silicon dangling bond backed by two Si and one Ge near the interface of HfO2/SiO2 on Si0.75Ge0.25(001) biaxially strained to Si, 0.4 Å into the Si0.75Ge0.25 from interface 1, the upper (001) face of Si0.75Ge0.25 against SiO2, total charge 0, reaction: Si• + NH3 → Si-NH2 + H / HSE06 + transition-state theory with a kT/h prefactor (remark: one path at one site in one model; the bonds that change differ from those named; the released atom ends up bonded, not free; not checked against measurements) / log10 of the forward rate constant (s⁻¹) from the ZPE-corrected barrier at 125 °C -3.6 / log10 of the forward rate constant (s⁻¹) from the ZPE-corrected barrier at 400 °C 3.4
acid hydrolysis of the Ge–Si bond in the SiGe cluster model Ge(SiH3)3-SiH3 by aqueous H3O⁺, extra explicit H2O: 3, etchant: 1 mol/L, mechanism: dissociative / ωB97M-V/SMD//B3LYP-D4 (remark: this method missed its lab check) / ΔG of the reactant complex vs. separated reactants (25 °C) 34.4 kJ/mol / Gibbs energy of the first transition state relative to the separated reactants (Ge-Si breaks and 2 H transfers, 25 °C) 211.8 kJ/mol / relative Gibbs free energy of the intermediate at 25 °C (bond broken and not replaced, separated reactants = 0) 156.1 kJ/mol / Gibbs free energy of TS2 (Ge–O bond formation) relative to the separated reactants at 25 °C 177.9 kJ/mol / Gibbs free energy of the product complex relative to the separated reactants at 25 °C 56.0 kJ/mol
HZO (space group Pc), Mg–W defect pair (Mg_Hf–W_Hf), ordered alloy, lowest-energy configuration for each charge state / HSE06 (remark: the supercell may bias an open shell's anisotropy; not checked against measurements) / rate of change of the formation energy with equibiaxial tensile strain in (001), charge -2, Fermi level at the top of the valence band 28 meV/% / strain derivative of the defect formation energy under uniaxial tension along [100], charge state -2, Fermi level at the VBM 54 meV/%
luzonite Ga3AlAs4, K substitutional on Al, atomically ordered alloy / HSE06 / most positive thermodynamically stable charge state 1 e / lowest stable charge state -2 e
m-hafnium oxide, Ir substitutional on Hf, charge 0, spin 1/2, about C1 symmetry, nucleus: Ir with 6 O at 1.94 to 2.13 Å, part of the defect and with the most spin / HSE06 (remark: transition-metal guests' couplings missed their lab check; the orbital term is left out, and may be large; the isotropic part lacks core polarization; in a test radical the isotropic part was over 25% off the all-electron value) / anisotropic ¹⁹³Ir hyperfine constant b (A∥ = a + 2b) -19.9 MHz
InAl3As4 (space group P-43m), F substitutional on As, atomically ordered alloy / r2SCAN / d_min(F–Al), q = +2 1.90 Å / off-center distance of the F dopant, charge state +2 0.94 Å / d_min(F–Al), q = 0 1.89 Å / off-center distance of the F dopant, charge state 0 1.30 Å / d_min(F–Al), q = -1 1.82 Å / off-center distance of the F dopant, charge state -1 1.42 Å
alpha-gallium nitride, B–vacancy defect pair (B_Ga–V_Ga), defect charge -1, C1 point symmetry / HSE06 at r2SCAN's lattice / interatomic distance d_B–N from the defect B, averaged over 2 adjacent N atoms 1.618 Å
wurtzite aluminum nitride (space group P63mc), Ge–Hf defect pair (Ge_Al–Hf_Al), charge -1, spin 1/2, about Cs symmetry, nucleus: Hf with 4 N at 2.00 to 2.23 Å and 1 Ge at 2.59 Å, part of the defect and with the most spin / PBEsol on HSE06 geometries / Voronoi spin population of the atom 0.339 electrons
α-quartz SiO2(0001) (9.7 geminal silanols per nm²) with 9.7 OH per nm² replaced by Cl, one impact of a neutral 25 eV Ar atom, straight down the normal, aimed 1.93 Å off the Cl atom sitting 0.7 Å above the top and 0.54 Å off the O atom sitting 1.4 Å below the top, slab at 0 K / r2SCAN molecular dynamics (remark: the total energy wasn't well conserved; one trajectory, not a mean) / final KE of the retained atoms (t = 551 fs) 4.15 eV / change in potential energy ΔU at the end of the trajectory, t = 551 fs 5.96 eV / final energy loss to the surrounding solid through damping after 551 fs 15.41 eV
short-circuited TaN(111)/Al0.86B0.14N(0001)/TaN(111) capacitor with a wurtzite film and N-terminated electrodes, monodomain film with 8 cation planes, chemically ordered with the minority cation in zigzag chains, lattice mismatch taken up by straining the rocksalt TaN / TASK on r2SCAN+rVV10 geometries (remark: the same calculation in HSE06 missed its lab check; an electrode reconstructed; an interface reacted) / electron Schottky barrier height with polarization pointing away from the interface 3.98 eV / electron Schottky barrier height with polarization pointing toward the interface 4.88 eV / hole barrier height for polarization directed away from the interface 2.22 eV / hole injection barrier at the electrode to which the polarization points 1.32 eV
shorted FeCAP made of (001)-oriented Pca21 HfO2 and Mo(110) electrodes, body-centred cubic Mo strained onto a film of 10 cation planes, atomically abrupt contacts, single-domain state, zero of polarisation at cubic fluorite / RPBE on r2SCAN+rVV10 geometries (remark: the same calculation in r2SCAN+rVV10 missed its lab check; includes any change in the interface's bonding) / ΔΦ_B for electrons (P away from electrode − P toward electrode) -0.42 eV
an N vacancy near the interface of SiO2 on the polar faces of Al0.25Ga0.75N, 5.9 Å into the Al0.25Ga0.75N from interface 2, the N face, (000-1), of Al0.25Ga0.75N against SiO2, at a site bonded to 2 Al + 2 Ga / TASK (remark: one site in one model; a metastable level in HSE06; not converged with the cell's size; an unsure charge correction; the same calculation in HSE06 missed its lab check) / (+3/+2) charge transition level above the VBM of Al0.25Ga0.75N 0.67 eV / (+2/+1) charge transition level above the VBM of Al0.25Ga0.75N 0.80 eV
Lu2Ni2In (space group Cmmm), cell chosen so that a < b / LAK (remark: not checked against measurements) / ρλ along the a axis at constant λ 9.56 ×10⁻¹⁶ Ω m² / ρ₀λ product along b (constant mean free path approximation) 29.3 ×10⁻¹⁶ Ω m² / ρ₀λ product along c (constant mean free path approximation) 11.2 ×10⁻¹⁶ Ω m² / (ρ₀λ)_avg, average over transport directions, constant mean free path 13.1 ×10⁻¹⁶ Ω m²
PbZrO3 (space group Pbam), interstitial Ru, with the pure elements as reservoirs / r2SCAN with HSE06 band edges (remark: a lower state may be missing; not checked against measurements) / formation energy with the Fermi level at midgap 2.43 eV / preferred defect charge q with the electron chemical potential at mid-gap 2 e
reaction Cu(Me-amd)* → Cu* + Me-amd* on Al-terminated θ-CuAl2(001) precovered with 6.8 CH3 per nm², 1.46 nm² cell, Me-amd: N,N'-dimethylacetamidinate / harmonic transition-state theory on optB88-vdW//rev-vdW-DF2 (remark: the same calculation in rev-vdW-DF2 missed its lab check on clean surfaces' barriers; the surface itself rearranges; the layer rearranges into a higher form than its reference, and a lower one may exist; the saddle has no imaginary mode on a rigid slab; may be too fast, as any rise to the separated fragments isn't counted) / log₁₀ of the forward rate constant k_f (s⁻¹) at 200 °C 10.6 / log₁₀ of the forward rate constant k_f (s⁻¹) at 300 °C 10.8 / log₁₀ of the forward rate constant k_f (s⁻¹) at 400 °C 11.0
clean Al(111), surface Al atom (bonded to 8 Al, and to C of the adsorbate; 0.1 Å below the adsorbate-free surface's top heavy atom; one of 3 alike) beside reacted hexafluorobutadiene (split into 2 × F (on Al) and C4F4 (on Al)), 0.91 nm⁻² coverage / RPBE ΔSCF on r2SCAN+rVV10 geometries (remark: its lab check passed, but had no case like this; other products may be lower) / binding energy of the Al 2p3/2 photoemission line (zero at the Fermi level, calibrated using one measured line) 72.62 eV / Al 2p3/2 core-level shift with respect to the substrate line -0.02 eV